First-principles data

Compound, Space group, Method, Result
hexagonal BiNi2Sb, P-6m2, PBE, density 9.888 g/cm³; mean distance to the nearest neighbour 2.606 Å; lattice constant a 4.067 Å; lattice constant c 5.254 Å; mean distance from the Ni site to its 8 nearest neighbours 2.675 Å
SbInSe2Te, R3m, PBE+D3(BJ), density 6.309 g/cm³; mean distance to the nearest neighbour 2.854 Å; lattice constant a 4.121 Å; lattice constant c 28.02 Å; mean distance from the In site to its 6 nearest neighbours 2.898 Å